Simulation summary

Calculations on Zr5Si3P in P63/mcm with r2SCAN yield an atomic volume of 18.3 Å³ per atom.